a mean-field microkinetic model on r²SCAN+rVV10//rev-vdW-DF2 (worse than guessing on published processes) gives thermal atomic layer deposition of ScSi on the Sc/Si-terminated ScSi(010) surface (axes c < a < b) using ScI3 followed by SiH2I2 (doses: 10 Pa for 2 s then 100 Pa for 10 s, with 5 s purges) (remark: this model missed its lab check; the model has no silicide that is richer in Si; no growth of ScSi, with solid ScI3 favoured; that may be false, as this functional puts deposition too far uphill) a net number of Sc atoms deposited per unit area per cycle at 100 °C of 0.00 atoms/nm².
PBEsol on r²SCAN geometries predicts that one impact of a neutral 25 eV Ne atom on fluorinated monoclinic HfO2(-111) surface with 18.3 F atoms per nm² (normal incidence at 0 K, aimed 0.1 Å off the highest Hf, the path missing an F 1.8 Å above the top by 0.54 Å and a top-level Hf by 0.10 Å, when the force on the projectile is largest) (remark: not checked against measurements; one trajectory, not a mean) has a P.E. w.r.t. the resting slab and a non-interacting projectile of 10.14 eV.
r²SCAN+rVV10 gives an S vacancy with added F near the interface of amorphous HfO2 on monolayer MoS2 (defect depth 1.5 Å from interface 1, host monolayer MoS2) (remark: one site in one model; a nearby site is lower; a lower state of another sort isn't counted; a broken-symmetry spin state; not checked against measurements) an energy required to remove the F atom to a free neutral atom at fixed defect charge -1 of 4.07 eV and a binding energy (positive if bound) relative to a free F atom, Fermi level at the CBM of monolayer MoS2 of 4.10 eV.
HSE06 on r²SCAN geometries predicts that a Zn atom (bonded to 5 O; 2.26 Å from the defect) at an O vacancy with one H 3.7 Å away (charge -1; as H on metal; the missing O was bonded to 1 In, 1 Ga and 2 Zn; the metals nearest to the vacant site are Ga at 1.2 Å, Ga at 1.7 Å, Ga at 2.8 Å, Zn at 3.0 Å and In at 3.3 Å) in amorphous InGaZnO4 quenched at 3 K/ps (remark: such values missed their lab check; a learned potential made the glass; it may ionize in a larger cell; metals trap two of the electrons, and in HSE06 such forms are almost never as stable as charge +1; the sign means little, as η is near 1) has a QCC C_Q for Zn-67 of -18.9 MHz.